DFT results

When Pd2Pt6Si in Immm is calculated with PET-MAD-S 1.6 (machine-learned potential) (remark: doubtful: the cell and its end members may not have kept one structure), the formation energy referenced to the I4/mmm phases of Pd8Si and Pt8Si is -10.07 meV per atom.

When Pd4Pt4Si in Cm is calculated with PBEsol (remark: doubtful: the cell and its end members may not have kept one structure), the formation energy referenced to the I4/mmm phases of Pd8Si and Pt8Si is -15.45 meV per atom.